formula	space group	case	theory	remark	aluminum-27 A-tensor principal value closest to zero [MHz]	principal ²⁷Al hyperfine coupling of second-largest magnitude [MHz]	aluminum-27 A-tensor principal value with the largest magnitude [MHz]
wurtzite AlN	P63mc	Sc on Al's site next to a vacancy of N, charge -2, spin 1/2, about C1 symmetry, nucleus: Al with 3 N at 1.95 to 1.97 Å, 2.81 Å from the atom with the most spin	HSE06	the isotropic part lacks core polarization	147	156	189
θ-aluminum(III) oxide	C2/m, No. 12	(V_O + V_O) complex, charge +1, spin 1/2, on the O site with 3 Al at a mean 1.83 Å and the O site with 3 Al at a mean 1.79 Å, about C1 symmetry, nucleus: Al with 5 O at 1.83 to 1.96 Å, 3.23 Å from the atom with the most spin	HSE06	this charge is never the stable one; the isotropic part lacks core polarization	27.9	28.1	38.1